{"formula": "CsReO₂F₄", "sg": "Cm, #8", "xc": "DD-r2SCANH with spin-orbit coupling", "calculated E_g [eV]": 7.29}
{"formula": "LuAgTe2", "sg": "P3m1", "xc": "hybrid DFT (HSE06)", "calculated E_g [eV]": 1.71}
{"formula": "HfTaNi₄", "sg": "P4/mmm, #123", "xc": "DFT (r2SCAN)", "calculated E_g [eV]": 0.00}
{"formula": "Rb2TlAgBr6", "sg": "Fm-3m", "xc": "DFT (r2SCAN)", "calculated E_g [eV]": 0.00}